Relaxed structures from a DFT study of Sn on Ga's site at the As core of the Lomer edge dislocation in GaAs (F-43m)

They can include metastable forms and reference structures, such as a clean host or a free molecule. Learned potentials proposed many of the starting structures, and made any amorphous part.

The defect in the dipole's cell (As280Ga279Sn, charge -1), relaxed in r2SCAN:
560
Lattice="19.9079 -20.1493 -2.0116 19.9108 20.1493 1.9971 0 0 16.0337" pbc="T T T"
Ga 19.96 -17.991 -0.016
As 22.056 -16.559 -0.009
As 18.117 -16.463 0.002
Ga 24.434 -12.287 -0.01
Ga 20.45 -12.238 -0.007
Ga 16.55 -12.139 -0.009
Ga 12.634 -11.974 -0.007
As 26.511 -10.893 -0.012
As 22.462 -10.805 -0.009
As 10.617 -10.67 -0.006
As 14.642 -10.674 -0.007
As 18.536 -10.749 -0.008
Ga 8.63 -6.672 -0.005
Ga 12.598 -6.672 -0.007
Ga 16.5 -6.562 -0.008
Ga 20.373 -6.473 -0.01
Ga 24.388 -6.466 -0.012
Ga 28.471 -6.397 -0.013
Ga 32.566 -6.394 -0.014
As 10.613 -5.361 -0.006
As 6.724 -5.222 -0.005
As 14.504 -5.223 -0.007
As 18.358 -5.036 -0.009
As 22.323 -5.027 -0.01
As 26.363 -4.976 -0.012
As 34.679 -4.984 -0.014
As 30.513 -4.888 -0.014
Ga 9.399 -1.238 -0.006
Ga 11.833 -1.239 -0.006
Sn 31.491 -1.225 -0.014
Ga 5.552 -0.82 -0.004
Ga 15.681 -0.821 -0.009
Ga 1.537 -0.729 -0.003
Ga 19.699 -0.74 -0.009
Ga 23.751 -0.685 -0.011
Ga 27.946 -0.621 -0.013
Ga 37.252 -0.593 -0.016
Ga 36.005 2.236 1.904
As 19.541 -19.398 1.987
Ga 18.311 -15.073 2.005
Ga 22.261 -15.14 1.995
As 20.344 -13.655 2.001
As 24.349 -13.739 1.994
As 16.485 -13.507 2.001
Ga 18.533 -9.357 1.996
Ga 22.46 -9.362 1.995
Ga 26.499 -9.405 1.993
Ga 10.615 -9.328 1.998
Ga 14.628 -9.329 1.997
As 8.605 -8.014 1.999
As 12.624 -8.013 1.997
As 16.58 -7.929 1.997
As 20.474 -7.896 1.995
As 24.469 -7.929 1.993
As 28.505 -7.895 1.994
Ga 10.613 -4.029 1.998
Ga 6.84 -3.86 1.998
Ga 14.387 -3.861 1.997
Ga 18.163 -3.622 1.994
Ga 22.135 -3.592 1.992
Ga 26.225 -3.514 1.993
Ga 34.838 -3.525 1.988
As 8.789 -2.511 1.998
As 12.439 -2.513 1.998
As 5.115 -2.213 1.999
As 16.111 -2.213 1.995
As 20.051 -2.147 1.994
As 24.061 -2.116 1.99
As 36.974 -2.092 1.965
As 28.237 -2.049 2.011
Ga 8.185 1.908 2
Ga 13.052 1.908 1.997
Ga 4.059 2.101 2.001
Ga 17.184 2.097 1.995
Ga 21.199 2.146 1.993
Ga 25.138 2.203 1.978
Ga 28.788 2.719 2.009
Ga 32.302 2.69 2.013
As 10.62 3.102 1.999
As 6.246 3.467 2
As 14.996 3.463 1.997
As 19.102 3.582 1.995
As 23.074 3.638 1.994
As 34.323 3.942 2
As 26.759 3.952 2.001
As 30.553 4.281 1.997
Ga 8.602 7.712 1.999
Ga 12.635 7.712 1.998
Ga 16.713 7.861 1.996
Ga 20.703 7.899 1.995
Ga 24.595 8.012 1.993
Ga 28.514 8.171 1.991
As 10.618 9.233 1.998
As 14.632 9.257 1.997
As 18.689 9.334 1.996
As 22.608 9.4 1.994
As 26.505 9.472 1.992
Ga 24.639 13.589 1.993
Ga 16.754 13.682 1.997
Ga 20.763 13.68 1.995
As 18.812 15.126 1.995
As 22.779 15.114 1.994
Ga 30.513 -3.465 2.082
As 32.763 -2.16 2.127
Ga 19.938 -18.005 3.994
As 22.036 -16.567 3.996
As 18.068 -16.506 3.996
Ga 24.431 -12.289 3.999
Ga 20.447 -12.24 4.004
Ga 16.548 -12.134 4.003
Ga 12.633 -11.971 4.005
As 26.51 -10.895 3.998
As 22.459 -10.806 4
As 10.616 -10.667 4.004
As 14.64 -10.67 4.003
As 18.536 -10.747 4.002
Ga 8.63 -6.671 4.003
Ga 12.597 -6.671 4.001
Ga 16.499 -6.559 4
Ga 20.371 -6.472 3.998
Ga 24.381 -6.469 3.997
Ga 28.445 -6.427 4.02
Ga 32.584 -6.407 4.006
As 10.613 -5.36 4.002
As 6.723 -5.221 4.003
As 14.504 -5.221 4.001
As 18.357 -5.034 3.999
As 22.322 -5.026 3.997
As 26.358 -4.983 3.996
As 34.691 -4.991 3.995
Ga 9.396 -1.238 4.002
Ga 11.831 -1.238 4.002
Ga 5.545 -0.822 4.004
Ga 15.68 -0.822 4
Ga 1.525 -0.737 4.002
Ga 19.698 -0.742 3.998
Ga 23.738 -0.698 3.995
Ga 37.294 -0.692 3.983
Ga 27.822 -0.627 3.993
Ga 33.234 -0.624 4.003
As 7.746 0.527 4.003
As 13.482 0.527 4
As 3.671 0.695 4.004
As 17.558 0.693 3.999
As 21.592 0.745 3.997
As 25.628 0.821 3.994
As 35.428 0.852 3.95
As 29.282 1.346 3.991
As 31.771 1.342 3.998
Ga 10.619 4.628 4.003
Ga 6.404 4.907 4.005
Ga 14.834 4.905 4.001
Ga 18.888 5.005 3.999
Ga 22.854 5.053 3.997
Ga 26.675 5.318 4.004
Ga 34.381 5.314 3.994
Ga 30.536 5.586 3.997
As 8.584 6.207 4.003
As 12.654 6.206 4.002
As 16.798 6.407 4
As 20.816 6.475 3.999
As 24.661 6.64 4.001
As 28.52 6.84 3.997
As 32.544 6.848 3.999
Ga 10.616 10.736 4.005
Ga 14.643 10.747 4.002
Ga 18.685 10.781 4
Ga 22.607 10.794 3.998
Ga 26.513 10.818 3.996
As 16.675 12.216 4.001
As 24.561 12.219 3.997
As 12.63 12.257 4.004
As 20.665 12.253 3.999
Ga 22.97 16.529 3.998
Ga 18.987 16.572 3.992
As 21.083 18.006 3.995
As 30.491 -4.95 4.054
As 19.542 -19.402 6.003
Ga 18.288 -15.097 6.003
Ga 22.25 -15.146 6.001
As 20.326 -13.67 6.002
As 24.34 -13.746 5.999
As 16.477 -13.514 6.005
Ga 18.533 -9.353 6.004
Ga 22.459 -9.362 6.002
Ga 26.492 -9.416 6.008
Ga 10.614 -9.325 6.006
Ga 14.628 -9.324 6.005
As 8.604 -8.012 6.007
As 12.624 -8.011 6.006
As 16.581 -7.926 6.005
As 20.474 -7.894 6.003
As 24.468 -7.931 6.001
As 28.498 -7.913 6.016
Ga 10.614 -4.029 6.007
Ga 6.84 -3.861 6.007
Ga 14.387 -3.861 6.006
Ga 18.164 -3.622 6.003
Ga 22.137 -3.595 6.001
Ga 26.229 -3.525 5.999
Ga 34.824 -3.528 5.996
Ga 30.527 -3.382 6.003
As 8.789 -2.512 6.006
As 12.438 -2.512 6.007
As 5.114 -2.214 6.008
As 16.112 -2.213 6.004
As 20.053 -2.147 6.003
As 24.066 -2.118 6.001
As 36.979 -2.114 5.993
As 28.23 -2.028 6
As 32.826 -2.029 6.005
Ga 8.177 1.906 6.008
Ga 13.051 1.907 6.005
Ga 4.045 2.096 6.009
Ga 17.184 2.096 6.003
Ga 21.198 2.144 6.002
Ga 25.135 2.205 6
Ga 35.917 2.199 5.977
Ga 28.796 2.682 5.997
Ga 32.264 2.683 5.999
As 10.616 3.1 6.006
As 6.236 3.463 6.008
As 14.996 3.462 6.005
As 19.103 3.581 6.003
As 23.073 3.637 6.002
As 26.773 3.935 6.001
As 34.285 3.938 5.997
As 30.529 4.28 5.998
Ga 8.6 7.709 6.008
Ga 12.636 7.709 6.007
Ga 16.713 7.859 6.005
Ga 20.703 7.899 6.003
Ga 24.593 8.015 6.005
Ga 28.513 8.175 6.001
As 10.617 9.229 6.007
As 14.633 9.255 6.006
As 18.689 9.334 6.004
As 22.606 9.401 6.003
As 26.503 9.474 6.001
Ga 24.639 13.589 6.001
Ga 16.76 13.673 6.01
Ga 20.762 13.682 6.001
As 18.811 15.129 5.997
As 22.78 15.114 6.001
Ga 19.938 -18.005 8.012
As 22.036 -16.566 8.007
As 18.068 -16.506 8.01
Ga 24.425 -12.296 8.004
Ga 20.445 -12.242 8.001
Ga 16.547 -12.134 8.006
Ga 12.633 -11.971 8.007
As 26.502 -10.909 8.004
As 22.458 -10.809 8.003
As 10.616 -10.668 8.009
As 14.64 -10.67 8.007
As 18.535 -10.747 8.006
Ga 8.63 -6.671 8.012
Ga 12.598 -6.671 8.01
Ga 16.5 -6.559 8.01
Ga 20.372 -6.472 8.007
Ga 24.383 -6.471 8.005
Ga 28.467 -6.395 8.004
Ga 32.585 -6.393 8.003
As 10.613 -5.36 8.011
As 6.724 -5.221 8.012
As 14.504 -5.221 8.01
As 18.358 -5.034 8.008
As 22.324 -5.026 8.007
As 26.362 -4.98 8.005
As 34.69 -4.984 8.003
As 30.525 -4.874 8.003
Ga 9.396 -1.237 8.011
Ga 11.831 -1.238 8.011
Ga 5.544 -0.822 8.013
Ga 15.68 -0.822 8.008
Ga 1.526 -0.741 8.014
Ga 19.698 -0.743 8.007
Ga 23.737 -0.7 8.006
Ga 37.307 -0.699 8.001
Ga 27.83 -0.625 8.005
Ga 33.232 -0.629 8.002
As 7.745 0.527 8.012
As 13.482 0.527 8.009
As 3.668 0.694 8.014
As 17.558 0.693 8.007
As 21.593 0.744 8.007
As 25.63 0.818 8.006
As 35.421 0.826 8.001
As 29.286 1.346 8.004
As 31.774 1.344 8.003
Ga 10.617 4.625 8.01
Ga 6.398 4.904 8.012
Ga 14.835 4.904 8.009
Ga 18.89 5.004 8.007
Ga 22.855 5.053 8.006
Ga 26.683 5.308 8.004
Ga 34.374 5.306 8.003
Ga 30.529 5.578 8.003
As 8.58 6.202 8.01
As 12.654 6.202 8.009
As 16.8 6.404 8.008
As 20.817 6.475 8.007
As 24.666 6.633 8.005
As 28.519 6.84 8.004
As 32.537 6.84 8.003
Ga 10.617 10.729 8.014
Ga 14.647 10.74 8.014
Ga 18.688 10.778 8.01
Ga 22.605 10.797 8.006
Ga 26.513 10.821 8.005
As 12.635 12.249 8.018
As 16.679 12.209 8.012
As 24.561 12.22 8.005
As 20.664 12.256 8.006
Ga 22.972 16.528 8.006
Ga 18.998 16.557 8.005
As 21.083 18.004 8.005
As 19.541 -19.398 10.02
Ga 18.31 -15.074 10.002
Ga 22.259 -15.142 10.01
As 20.343 -13.656 10.004
As 24.347 -13.742 10.01
As 16.484 -13.507 10.008
Ga 18.532 -9.357 10.012
Ga 22.457 -9.364 10.007
Ga 26.491 -9.417 10
Ga 10.615 -9.328 10.015
Ga 14.628 -9.329 10.013
As 8.605 -8.014 10.016
As 12.624 -8.013 10.014
As 16.58 -7.929 10.013
As 20.473 -7.897 10.011
As 24.467 -7.933 10.008
As 28.498 -7.913 9.992
Ga 10.614 -4.029 10.016
Ga 6.84 -3.86 10.016
Ga 14.387 -3.861 10.015
Ga 18.164 -3.622 10.012
Ga 22.137 -3.595 10.011
Ga 26.229 -3.526 10.01
Ga 34.824 -3.529 10.01
Ga 30.528 -3.382 10.004
As 8.789 -2.512 10.015
As 12.439 -2.512 10.015
As 5.114 -2.214 10.018
As 16.112 -2.213 10.013
As 20.053 -2.147 10.012
As 24.066 -2.118 10.011
As 36.979 -2.114 10.009
As 28.23 -2.028 10.009
As 32.826 -2.028 10.001
Ga 8.177 1.906 10.017
Ga 13.051 1.907 10.013
Ga 4.045 2.096 10.019
Ga 17.184 2.096 10.012
Ga 21.198 2.144 10.012
Ga 25.135 2.205 10.013
Ga 35.916 2.199 10.024
Ga 28.796 2.681 10.011
Ga 32.264 2.683 10.007
As 10.616 3.1 10.015
As 6.236 3.463 10.017
As 14.996 3.462 10.014
As 19.103 3.581 10.012
As 23.073 3.637 10.011
As 26.773 3.936 10.008
As 34.285 3.938 10.008
As 30.528 4.28 10.009
Ga 8.6 7.704 10.015
Ga 12.637 7.705 10.014
Ga 16.716 7.855 10.013
Ga 20.706 7.897 10.012
Ga 24.593 8.015 10.006
Ga 28.513 8.175 10.008
As 10.618 9.223 10.015
As 14.636 9.247 10.014
As 18.692 9.33 10.013
As 22.606 9.402 10.009
As 26.504 9.474 10.009
Ga 24.639 13.59 10.01
Ga 16.761 13.675 10.014
Ga 20.765 13.678 10.012
As 18.815 15.125 10.013
As 22.78 15.114 10.011
Ga 19.959 -17.992 12.023
As 22.056 -16.56 12.014
As 18.117 -16.464 12.004
Ga 24.433 -12.288 12.013
Ga 20.449 -12.239 12.013
Ga 16.549 -12.139 12.018
Ga 12.634 -11.974 12.018
As 26.511 -10.895 12.012
As 22.461 -10.806 12.013
As 10.617 -10.67 12.018
As 14.642 -10.674 12.017
As 18.536 -10.749 12.016
Ga 8.63 -6.673 12.02
Ga 12.597 -6.672 12.018
Ga 16.499 -6.562 12.017
Ga 20.371 -6.473 12.015
Ga 24.38 -6.47 12.012
Ga 28.445 -6.428 11.988
Ga 32.584 -6.408 12
As 10.614 -5.361 12.019
As 6.724 -5.222 12.02
As 14.504 -5.223 12.018
As 18.357 -5.035 12.016
As 22.321 -5.027 12.016
As 26.358 -4.984 12.013
As 30.491 -4.95 11.953
As 34.691 -4.992 12.01
Ga 9.396 -1.237 12.019
Ga 11.832 -1.238 12.02
Ga 5.545 -0.822 12.023
Ga 15.68 -0.821 12.017
Ga 1.525 -0.737 12.026
Ga 19.698 -0.742 12.016
Ga 23.737 -0.698 12.017
Ga 37.294 -0.692 12.02
Ga 27.822 -0.627 12.017
Ga 33.234 -0.624 12.002
As 7.746 0.527 12.022
As 13.482 0.527 12.018
As 3.671 0.696 12.025
As 17.558 0.693 12.016
As 21.592 0.745 12.016
As 25.628 0.822 12.019
As 29.282 1.346 12.017
As 31.77 1.341 12.008
Ga 10.619 4.625 12.019
Ga 6.403 4.906 12.02
Ga 14.835 4.904 12.018
Ga 18.889 5.004 12.017
Ga 22.855 5.053 12.017
Ga 26.675 5.319 12.005
Ga 34.381 5.314 12.012
Ga 30.536 5.586 12.01
As 8.584 6.204 12.02
As 12.655 6.203 12.019
As 16.8 6.405 12.018
As 20.817 6.475 12.017
As 24.661 6.64 12.009
As 28.52 6.84 12.012
As 32.544 6.847 12.007
Ga 10.617 10.728 12.016
Ga 14.647 10.74 12.014
Ga 18.689 10.777 12.015
Ga 22.607 10.795 12.015
Ga 26.514 10.818 12.014
As 12.635 12.248 12.011
As 16.679 12.209 12.015
As 24.562 12.219 12.014
As 20.666 12.254 12.017
Ga 22.972 16.528 12.016
Ga 18.998 16.557 12.02
As 21.083 18.004 12.018
As 35.429 0.852 12.051
Ga 30.513 -3.465 13.924
As 32.763 -2.159 13.879
As 19.562 -19.392 14.02
Ga 18.317 -15.071 14.02
Ga 22.265 -15.137 14.019
As 20.348 -13.652 14.02
As 24.352 -13.737 14.018
As 16.481 -13.514 14.021
Ga 18.534 -9.357 14.021
Ga 22.46 -9.363 14.019
Ga 26.499 -9.405 14.017
Ga 10.615 -9.329 14.023
Ga 14.629 -9.33 14.022
As 8.605 -8.014 14.024
As 12.625 -8.014 14.022
As 16.58 -7.93 14.021
As 20.474 -7.897 14.02
As 24.469 -7.929 14.018
As 28.505 -7.895 14.014
Ga 10.614 -4.029 14.023
Ga 6.84 -3.861 14.024
Ga 14.387 -3.862 14.022
Ga 18.163 -3.623 14.02
Ga 22.135 -3.593 14.02
Ga 26.224 -3.514 14.015
Ga 34.837 -3.527 14.018
As 8.789 -2.512 14.023
As 12.439 -2.513 14.023
As 5.115 -2.213 14.027
As 16.111 -2.213 14.021
As 20.051 -2.147 14.02
As 24.06 -2.116 14.022
As 36.973 -2.093 14.037
As 28.236 -2.05 13.998
Ga 8.185 1.908 14.025
Ga 13.052 1.908 14.022
Ga 4.059 2.101 14.027
Ga 17.184 2.097 14.021
Ga 21.199 2.146 14.021
Ga 25.138 2.203 14.034
Ga 28.787 2.72 13.999
Ga 32.301 2.69 13.992
As 10.62 3.101 14.024
As 6.246 3.466 14.025
As 14.996 3.462 14.023
As 19.102 3.582 14.021
As 23.075 3.637 14.02
As 34.323 3.941 14.006
As 26.759 3.952 14.008
As 30.552 4.281 14.01
Ga 8.601 7.71 14.023
Ga 12.637 7.709 14.022
Ga 16.714 7.86 14.021
Ga 20.704 7.899 14.02
Ga 24.595 8.012 14.018
Ga 28.514 8.172 14.018
As 10.618 9.23 14.023
As 14.633 9.255 14.022
As 18.689 9.334 14.022
As 22.608 9.4 14.019
As 26.505 9.472 14.018
Ga 24.639 13.589 14.018
Ga 16.76 13.672 14.017
Ga 20.763 13.681 14.023
As 18.811 15.129 14.027
As 22.78 15.114 14.02
Ga 36.005 2.235 14.098
As 7.752 0.528 16.029
As 13.483 0.527 16.026
As 3.683 0.699 16.031
As 17.559 0.694 16.024
As 21.594 0.745 16.024
As 25.657 0.812 16.023
As 35.379 0.902 16.018
As 29.289 1.445 16.021
As 31.81 1.391 16.02
Ga 10.62 4.628 16.028
Ga 6.406 4.908 16.029
Ga 14.835 4.905 16.026
Ga 18.889 5.006 16.025
Ga 22.854 5.053 16.024
Ga 26.681 5.313 16.021
Ga 34.375 5.304 16.02
Ga 30.538 5.576 16.02
As 8.586 6.207 16.028
As 12.655 6.206 16.028
As 16.799 6.407 16.026
As 20.816 6.476 16.025
As 24.665 6.636 16.022
As 28.525 6.835 16.021
As 32.543 6.843 16.02
Ga 10.616 10.736 16.026
Ga 14.643 10.747 16.026
Ga 18.685 10.781 16.026
Ga 22.607 10.794 16.023
Ga 26.513 10.818 16.022
As 16.675 12.216 16.026
As 24.561 12.219 16.022
As 12.63 12.257 16.025
As 20.665 12.253 16.025
Ga 22.97 16.529 16.024
Ga 18.987 16.572 16.032
As 21.083 18.006 16.028
